At the HSE06 ΔSCF on r2SCAN+rVV10 geometries level, a C atom (bonded to 3 H and Al; C-Al 1.95 Å) of intact adsorbed AlMe3 on bare amorphous InGaZnO4 (coverage 0.86 per nm²) (remark: its lab check passed, but had no case like this; one small patch, and a learned potential made the glass; at best metastable, as a reacted form is lower) shows a C 1s binding energy (referenced to the vacuum level of the adsorbate-free surface, calibrated to one measured line) of 289.00 eV.

At the r2SCAN ΔSCF on r2SCAN+rVV10 geometries level, a C atom (bonded to 3 H and Si; C-Si 1.84 Å) of intact adsorbed SiMe3(OEt) on dried amorphous SiO2, with strained, exposed Si and 1.4 free OH per nm² (coverage 0.69 per nm²) (remark: its lab check passed, but had no case like this; one small patch, and a learned potential made the glass; the surface is metastable, as it has a lower form) shows a C 1s binding energy (referenced to the vacuum level of the adsorbate-free surface, calibrated to one measured line) of 289.90 eV.